DFT results

1. rhombohedral NaHoS2(10-14)/cubic SrS(100): r2SCAN+rVV10 with HSE06 band edges (remark: 4f levels left out) valence band lineup (NaHoS2 measured from SrS) -0.256 eV, conduction band lineup (NaHoS2 measured from SrS) -0.562 eV
2. Al0.875Ga0.125As0.375Sb0.625–AlAs0.25Sb0.75 heterointerface (substrate: AlAs0.25Sb0.75(001)): HSE06 with spin–orbit coupling conduction band lineup (AlAs0.25Sb0.75 measured from Al0.875Ga0.125As0.375Sb0.625) 0.0466 eV, valence band lineup (Al0.875Ga0.125As0.375Sb0.625 measured from AlAs0.25Sb0.75) 0.0295 eV, computed bandgap of Al0.875Ga0.125As0.375Sb0.625 1.40 eV, computed bandgap of AlAs0.25Sb0.75 1.47 eV
3. tetragonal SrO2(001)/monoclinic ScNbO4(010): r2SCAN+rVV10 with HSE06 band edges valence band lineup (SrO2 measured from ScNbO4) 1.23 eV, conduction band lineup (SrO2 measured from ScNbO4) 0.798 eV
4. cubic NbIr3(110)/tetragonal Pt2Si(112) interface: r2SCAN+rVV10 W_sep 4.87 J/m², shortest interfacial contact distance 2.36 angstrom, contact potential across the interface -0.662 eV
5. Pmn21 Cu2ZnSiS4(010) on R-3m RbTbSe2(0001): r2SCAN+rVV10 W_sep 0.195 J/m², shortest interfacial contact distance 3.36 angstrom, dipole potential step across the interface 1.29 eV
6. ZnO/Mg0.1875Zn0.8125O on In0.375Al0.625N(0001): HSE06 with spin–orbit coupling (remark: this method failed a lab check: barrier for holes) valence band lineup (ZnO measured from Mg0.1875Zn0.8125O) 0.143 eV
7. VAs2 (vanadium diarsenide) (C2/m): r2SCAN+rVV10 interfacial adhesion work with MgO(001) computed using r2SCAN+rVV10 0.45 J/m², interface energy γ_int on MgO(001) from r²SCAN+rVV10 2.03 J/m², r2SCAN+rVV10 wetting ratio with MgO(001) 0.18
8. P-3m1 Ge2Sb2Te5(0001) on P43212 ZnP2(001): r2SCAN+rVV10 with HSE06 band edges valence band lineup (Ge2Sb2Te5 measured from ZnP2) 0.561 eV, conduction band lineup (Ge2Sb2Te5 measured from ZnP2) -1.23 eV
9. ZrO2(111) (baddeleyite type) covered by Rh(111): r2SCAN+rVV10 interface distance d_int 1.68 angstrom
10. Fm-3m LiCl(100) on Fm-3m BaSe(100): r2SCAN+rVV10 with HSE06 band edges valence band lineup (LiCl measured from BaSe) -2.31 eV, conduction band lineup (LiCl measured from BaSe) 2.92 eV
11. monoclinic NbAs2(20-1)/cubic Au(110) interface, fit 3: r2SCAN+rVV10 W_sep 1.91 J/m², shortest interfacial contact distance 2.44 angstrom, contact potential across the interface -0.0220 eV
12. Cmcm ScGe2(010) on Pnma Ba3GeO(010): r2SCAN+rVV10 with HSE06 band edges (remark: this method failed a lab check: a barrier's change between two metals on one substrate) n-type barrier height 0.666 eV, p-type barrier height -0.0854 eV
13. TiO2(101) (I4_1/amd)/orthorhombic CsCuO(110) interface: r2SCAN+rVV10 W_sep 0.489 J/m², shortest interfacial contact distance 2.82 angstrom, dipole potential step across the interface 3.40 eV
14. Fm-3m PbS(110) on F-43m InP(110), fit 2: r2SCAN+rVV10 with HSE06 band edges valence band lineup (PbS measured from InP) 0.312 eV, conduction band lineup (PbS measured from InP) -0.627 eV
15. Tb/AlGaAs2(110) Schottky junction: r2SCAN with HSE06 band edges (remark: this method failed a lab check: a barrier's change between two contacts on one III–V crystal; this method failed a lab check: a barrier's change between two nitrides or other such compounds on Si or Ge; 4f levels left out) n-type barrier height 0.660 eV, p-type barrier height 1.08 eV
16. cubic LaS(100) on a hexagonal MgMoN2(10-12) substrate: r2SCAN+rVV10 with HSE06 band edges (remark: this method failed a lab check: a barrier's change between two metals on one substrate) n-type barrier height 1.15 eV, p-type barrier height 0.129 eV